According to rev-vdW-DF2//r²SCAN+rVV10, the reaction HfCl4 → HfCl3* + Cl* at a full inhibitor layer of methanethiol (bound by MeSH → CH3S* + ½ H2; 6.3 per nm²) on clean (0001) facet of Ru (1.57 nm² cell) (remark: not checked against measurements; an unconfirmed saddle) has a transition-state energy (relative to the separated reactants) of -0.14 eV, an activation barrier (from the adsorbed state) of 0.61 eV and a shift of the transition-state energy by the inhibitor (inhibited less uninhibited surface, each at its best site) of 2.18 eV.

At the ωB97M-V//r²SCAN+rVV10 level, the reaction Ru(PhEt)(Et-chd) → Ru(PhEt)* + Et-chd (Ru(PhEt)(Et-chd) = (1-ethyl-1,4-cyclohexadiene)(ethylbenzene)ruthenium) at a full inhibitor layer of (dimethylamino)trimethylsilane (bound by SiMe3(NMe2) + H* → SiC3H9* + C2H7N; 2.8 per nm²), less one molecule per cell, on amorphous SiO2 with 4.1 OH per nm² (1.45 nm² cell) (remark: not checked against measurements; from a constrained structure, not a true saddle; one patch of a glass that a learned potential made; the constraint may raise the top; the slab has a lower form; the top is only rough) shows a transition-state energy (relative to the separated reactants) of 2.15 eV, an activation barrier (from the adsorbed state) of 3.13 eV and a shift of the transition-state energy by the inhibitor (inhibited less uninhibited surface, each at its best site) of 1.76 eV.

At the rev-vdW-DF2//r²SCAN+rVV10 level, the reaction N-[C3H7Cl2Si]* + MoCl5 → N-MoCl4* + [C3H7Cl2Si]Cl at a full inhibitor layer of trichloro(propyl)silane (bound by Si(nPr)Cl3 + H* → SiC3H7Cl2* + HCl; 2.6 per nm²) on amorphous Si3N4 with 4.3 NH2 and 4.3 NH per nm² (1.16 nm² cell) (remark: not checked against measurements; from a constrained structure, not a true saddle; its edge-sharing tetrahedra may be unusually reactive; one patch of a glass that a learned potential made; the slab has a lower form) shows a transition-state energy (relative to the separated reactants) of 3.05 eV and an activation barrier (from the adsorbed state) of 3.72 eV.

According to rev-vdW-DF2//r²SCAN+rVV10, the reaction Hf(OtBu)4 → C16H35HfO4* + H* (by C-H scission; Hf(OtBu)4 = tetrakis(tert-butoxo)hafnium) at a full inhibitor layer of ethanol (bound by EtOH → C2H5O* + ½ H2; 6.7 per nm²) on bare W(110) (1.48 nm² cell) (remark: not checked against measurements; an unconfirmed saddle) has a transition-state energy (relative to the separated reactants) of 2.21 eV, an activation barrier (from the adsorbed state) of 2.90 eV and a shift of the transition-state energy by the inhibitor (inhibited less uninhibited surface, each at its best site) of 4.43 eV.

At the rev-vdW-DF2//r²SCAN+rVV10 level, the reaction Hf(NMe2)4 → C8H23HfN4* + H* (by C-H scission; Hf(NMe2)4 = tetrakis(dimethylamido)hafnium) at a full inhibitor layer of bis(dimethylamino)dimethylsilane (bound by SiMe2(NMe2)2 → SiC6H17N2* + ½ H2; 1.2 per nm²) on clean (111) facet of Pt (1.67 nm² cell) (remark: not checked against measurements; an unconfirmed saddle; other bonds change too) shows a transition-state energy (relative to the separated reactants) of -0.36 eV, an activation barrier (from the adsorbed state) of 0.61 eV and a shift of the transition-state energy by the inhibitor (inhibited less uninhibited surface, each at its best site) of 2.41 eV.

According to rev-vdW-DF2//r²SCAN+rVV10, the reaction O-H* + HfCp2Cl2 → O-Hf(C5H5)2Cl* + HCl (HfCp2Cl2 = dichlorobis(cyclopentadienyl)hafnium) at a full inhibitor layer of bis(dimethylamino)dimethylsilane (bound by SiMe2(NMe2)2 + H* → SiC4H12N* + C2H7N; 1.7 per nm²) on non-crystalline HfO$_{2}$ with 6.7 surface OH groups per square nanometer (1.19 nm² cell) (remark: not checked against measurements; from a constrained structure, not a true saddle; one patch of a glass that a learned potential made) has a transition-state energy (relative to the separated reactants) of 0.95 eV, an activation barrier (from the adsorbed state) of 1.56 eV and a shift of the transition-state energy by the inhibitor (inhibited less uninhibited surface, each at its best site) of 1.29 eV.

At the ωB97M-V//r²SCAN+rVV10 level, the reaction [C5H7O2]* + Mo(cht)(CO)3 → [C5H7O2]Mo(cht)(CO)2* + CO (Mo(cht)(CO)3 = tricarbonyl(cycloheptatriene)molybdenum) at a full inhibitor layer of acetylacetone (enol) (bound by Hacac + OH* → C5H7O2* + H2O; 3.6 per nm²), less one molecule per cell, on non-crystalline Al$_{2}$O$_{3}$ with 7.2 surface OH groups per square nanometer (1.11 nm² cell) (remark: not checked against measurements; a lower path may exist; one patch of a glass that a learned potential made; the slab has a lower form; the top may be a constrained point on the way into the layer) shows a transition-state energy (relative to the separated reactants) of 2.14 eV.

According to HSE06-D3(BJ)//r²SCAN+rVV10, the reaction MoCl5 → MoCl4* + Cl* at a full inhibitor layer of bis(dimethylamino)dimethylsilane (bound by SiMe2(NMe2)2 + H* → SiC4H12N* + C2H7N; 2.0 per nm²) on non-crystalline TiO$_{2}$ with 4.1 surface OH groups per square nanometer (1.46 nm² cell) (remark: not checked against measurements; its electronic state is in doubt; one patch of a glass that a learned potential made) has a transition-state energy (relative to the separated reactants) of -0.66 eV and a shift of the transition-state energy by the inhibitor (inhibited less uninhibited surface, each at its best site) of 0.91 eV.

According to rev-vdW-DF2//r²SCAN+rVV10, the reaction MoOF4 → MoOF3* + F* at a full inhibitor layer of (dimethylamino)trimethylsilane (bound by SiMe3(NMe2) → SiC5H14N* + ½ H2; 2.0 per nm²) on bare Mo(110) (1.54 nm² cell) (remark: not checked against measurements; the inhibitors move aside, over an unknown barrier) has a transition-state energy (relative to the separated reactants) of -2.92 eV, an activation barrier (from the adsorbed state) of 0.04 eV and a reaction energy (from the separated reactants to the adsorbed products) of -3.03 eV.

At the HSE06-D3(BJ)//r²SCAN+rVV10 level, the reaction N-H* + MoO2Br2 → N-MoOBr2(OH)* on AlN(0001) with three NH$_{2}$ and one NH$_{3}$ per four surface Al atoms (1.00 nm² cell) (remark: r2SCAN+rVV10 missed its lab check on barriers; a lower path may exist; a proton moves first, over the path's highest saddle; other bonds change too; the polar slab has an unscreened field) shows a transition-state energy (relative to the separated reactants, after a proton's move) of -0.95 eV.

According to r²SCAN+rVV10, the reaction Hf(NO3)4 → HfN4O12* (with its ring open) at a full inhibitor layer of aniline (bound by aniline → C6H6N* + ½ H2; 5.4 per nm²), less one molecule per cell, on bare Cu(111) (1.48 nm² cell) (remark: not checked against measurements; from a constrained structure, not a true saddle; the top may be a constrained point on the way into the layer) has a transition-state energy (relative to the separated reactants) of 0.95 eV.